crystal & theory & remark & log10 of the desorption rate constant in s⁻¹ at 200 °C & log10 of the desorption rate constant in s⁻¹ at 300 °C & log10 of the desorption rate constant in s⁻¹ at 400 °C \\
\hline
Mo((CH3)3CN)2(N(CH3)2)2 adsorbed on Si-terminated tetragonal MoSi2(112) & detailed balance with unit sticking on rev-vdW-DF2 & this method missed its lab check on binding energies & -8.6 & -3.1 & 0.7 \\
CH$_{3}$C(O)CHCCH$_{2}$ adsorbed at the (011) face of IrSi with Si termination (axis convention b < a < c) & detailed balance with unit sticking on RPBE//rev-vdW-DF2 & the same calculation in rev-vdW-DF2 missed its lab check on binding energies & 4.4 & 7.2 & 9.1 \\
AlH2Cp adsorbed on Al/Sc-terminated Al3Sc(111) & detailed balance with unit sticking on rev-vdW-DF2 & this method missed its lab check on binding energies; some starts fell apart, so it may be short-lived & -0.5 & 2.6 & 4.8 \\
c-C(CH$_{2}$CH$_{3}$)CH$_{2}$CH$_{2}$CH$_{2}$CH$_{2}$CH/Ru(10-11) & detailed balance with unit sticking on r2SCAN+rVV10//rev-vdW-DF2 & the same calculation in rev-vdW-DF2 missed its lab check on binding energies & -3.7 & 0.1 & 2.7 \\
adsorbed CH$_{2}$CCCCH$_{2}$ on Sc–Si-terminated ScSi(010) (lattice constants ordered c < a < b) & detailed balance with unit sticking on RPBE//rev-vdW-DF2 & the same calculation in rev-vdW-DF2 missed its lab check on binding energies & -5.2 & -1.2 & 1.6 \\
WF$_{3}$ adsorbed on the W(110) surface & detailed balance with unit sticking on RPBE//rev-vdW-DF2 & the same calculation in rev-vdW-DF2 missed its lab check on binding energies & -25.9 & -18.2 & -12.9 \\
HF on Si-terminated Mo$_{5}$Si$_{3}$(110) & detailed balance with unit sticking on rev-vdW-DF2 & this method missed its lab check on binding energies & 11.8 & 12.1 & 12.2 \\
H2O adsorbed on Si-terminated NiSi2(111) & detailed balance with unit sticking on optB88-vdW//rev-vdW-DF2 & the same calculation in rev-vdW-DF2 missed its lab check on binding energies & 12.9 & 13.1 & 13.3 \\